When Ca5Mg3 (P4/mmm) is calculated with DFT (r2SCAN), the hyperbolic bandwidth is 0.00 eV and the interband ε2 averaged over 800–2500 nm is 19.